With r²SCAN, we obtain for Pd-doped Rh Σ5 (210)[001] symmetric tilt grain boundary (fcc) (solute swapped for a Rh atom 1.9 Å from the plane of the boundary, one per 0.81 nm² of boundary area) (remark: this method missed its lab check) an E_seg relative to a substitutional site in bulk Rh (negative if bound) of -0.18 eV.